Calculated properties

WMoVTaO11 [R3m]
functional: PBE+D3(BJ)
ΔH_mix relative to TaVMo2O11 (R3m) and TaVW2O11 (R3m): 0.226 meV/atom